Calculated properties

Formula  Symmetry  System  Functional  Remark  ω_max(Γ) [cm^-1]
ordered CaS0.75Se0.25  P4/mmm  P = 1 GPa  PBEsol  without LO-TO splitting  283